First-principles data

Task: estimate the PBE result for V2Co21C6 in No. 225.
Answer: a-axis length 10.29 angstrom